crystal & space group & method & remark & formation energy from the elements [eV atom⁻¹] \\
\hline
In$_2$Sb$_2$Te$_5$Se & Pm & r2SCAN+D3(BJ) & - & -0.30 \\
Rb$_3$LaBr$_6$ & C2/m & WC & doubtful: it includes the strain energy of another functional's geometry & -1.98 \\
Fe2Co3Ni & P4mm & SevenNet-0 (machine-learned potential) & - & 0.03 \\
ZrTi$_2$VGe$_2$ & P4mm & r²SCAN & - & -0.53 \\
Ga$_4$AlSb$_4$As & Imm2 & rMS-RPBEl & - & -0.17 \\
Mo$_4$ZnGaC$_2$ & P$\bar{6}$m2 & HSE06 & - & -0.09 \\
Ga$_3$AlP$_2$As$_2$ & Pmm2 & r2SCAN+D3(BJ) & doubtful: it includes the strain energy of another functional's geometry & -0.51 \\
Sr$_2$Sc & I4/mmm & rSCAN & - & 0.29 \\
LiCu$_2$BiS$_4$ & I$\bar{4}$2m & r²SCAN & - & -0.49 \\
Cd3MgS3Se & P3m1 & PBEsol & - & -0.81 \\
magnesium hexafluorotitanate & Fm$\bar{3}$m & MS0 & - & -3.56 \\
W$_3$VC$_2$Si$_2$ & P3m1 & HSE06 & doubtful: it includes the strain energy of another functional's geometry & -0.09 \\